| Crystal | Method | Remark | Result |
|---|---|---|---|
| TaSi2/Si(111) contact | r2SCAN | - | areal energy density of the interface 1.82 J/m2 |
| film of HfGe2(010) on La2TiO5(001) | r2SCAN+rVV10 | this method failed a lab check: work of separation | work of separation W_sep 2.36 J/m2 |
| AlAsSb (25% Sb)/InGaP (81.25% In) (substrate: Al0.4375Ga0.5625As(001)) | HSE06 + spin-orbit coupling | - | conduction band offset E_c(In0.8125Ga0.1875P) − E_c(AlAs0.75Sb0.25) -0.159 eV; valence band offset E_v(AlAs0.75Sb0.25) − E_v(In0.8125Ga0.1875P) 0.307 eV; calculated band gap of AlAs0.75Sb0.25 1.416 eV; calculated band gap of In0.8125Ga0.1875P 1.564 eV |
| film of HfO2(010) (Pbca) on Mo(100) | r2SCAN+rVV10 | this method missed its lab check | out-of-plane static ε_r of the film 22.6 |
| I-42d AgInSe2(103) on I-42d AgInS2(103), fit 3 | r2SCAN+rVV10 | not checked against measurements | valence band offset E_v(AgInSe2) − E_v(AgInS2) 0.26 eV; conduction band offset E_c(AgInSe2) − E_c(AgInS2) -0.19 eV |
| a-Al2O3 with a crystalline Nb3Tl overlayer, with 4.5 interfacial O atoms per nm² | r2SCAN | a learned potential made the glass | work function of the metal surface exposed by separating the interface 4.481 eV; unrelaxed interfacial separation energy per unit area 1.982 J/m2 |
| Pnma SrHfO3(010) on Fm-3m Rh(100) | r2SCAN+rVV10 | this method missed its lab check | bulk static ε_r of the film material along the surface normal 29.0; bulk ε_∞ of the film material along the surface normal 4.09 |
| film of V2MoO8(010) on Si(110) | r2SCAN+rVV10 | - | work of separation W_sep 2.54 J/m2; shortest film–substrate distance 1.68 Å; interface dipole 1.51 eV |
| HfN/Si(100) contact | r2SCAN with HSE06 band edges | this method failed its lab check | φ_Bn 0.32 eV; φ_Bp 0.80 eV |
| film of IrO2(101) on As2S3(010) | r2SCAN+rVV10 | - | shortest film–substrate distance 2.29 Å; interface dipole 0.56 eV |
| P-3m1 Nd2O2Se(0001) on P3121 BaZnO2(10-10) | r2SCAN+rVV10 | - | work of separation W_sep 1.19 J/m2; shortest film–substrate distance 1.93 Å; interface dipole 0.06 eV |
| ZnGeAs2(110) contacted by NiAl(110) | r2SCAN+rVV10 with HSE06 band edges | this method failed a lab check: a barrier's change between two metals on one substrate | φ_Bn 0.37 eV; φ_Bp 0.65 eV |
| film of VNi3(112) on ScAlCO(10-11) | r2SCAN+rVV10 | this method failed a lab check: work of separation | work of separation W_sep 3.28 J/m2 |
| PbI2 monolayer supported on NbS2 | r2SCAN+rVV10 | - | unrelaxed separation energy per unit area 0.209 J/m2; interfacial spacing 3.42 Å; work function Φ of the contact 6.295 eV; vacuum level shift on adding the 2D layer -0.232 eV |
| β-(Al0.625Ga0.375)2O3/β-Ga2O3 (substrate: β-(Al0.625Ga0.375)2O3(010)) | a dielectric-dependent hybrid + spin-orbit coupling | - | conduction band offset E_c(β-Ga2O3) − E_c(β-(Al0.625Ga0.375)2O3) -1.412 eV; calculated band gap of β-(Al0.625Ga0.375)2O3 6.737 eV; calculated band gap of β-Ga2O3 5.260 eV |
| Pn-3m SiC2N4(110) on F-43m ScPdSb(110) | r2SCAN+rVV10 | - | work of separation W_sep 0.49 J/m2; shortest film–substrate distance 2.23 Å; interface dipole 1.41 eV |